DFT results

Crystal, Space group, Functional, Remark, Energy of formation [eV/atom]
tetragonal Cs₂Pb₂Cl₃Br₃, P4̄m2, PBE, -, -1.46
HfPt2Te6, C2/m, r²SCAN+D3(BJ)-ATM, doubtful: it includes the strain energy of another functional's geometry, -0.54